First-principles data

- MoW3S8, 2D form: PBE E_form -0.9 eV per atom
- GeSi8C3 (P3m1, trigonal), neutral missing Si atom (VSi) (site 8 of 8), 36-atom supercell, referenced to the pure elements: PBE+D3(BJ) (remark: doubtful: it includes the strain energy of another functional's geometry) ΔEf -0.2 eV